[rev-vdW-DF2] H-saturated Si(100)-2×1 (two H per dimer, one on each Si), band of the Si-H stretch of SiH bonded to three Si (8 modes per cell), A_cell = 1.2 nm²: mean bond length ⟨r⟩ of the stretching bonds = 1.505 Å
[r²SCAN+rVV10] amorphous SiO2 with 4.1 OH per nm², band of the O-H stretch of hydrogen-bonded OH bonded to Si (the lower in wavenumber of 2 such; one mode per cell) at the reacting site after the step O-H* + SiMe3Cl → O-SiMe3* + HCl, 1.5 nm² cell (remark: one small patch, and a learned potential made the glass; the product may have lower forms): mean bond length ⟨r⟩ of the stretching bonds = 0.979 Å, Cartesian harmonic force constant k coupling the two atoms along their bond = 40.7 eV/Å², H···O H-bond distance = 1.68 Å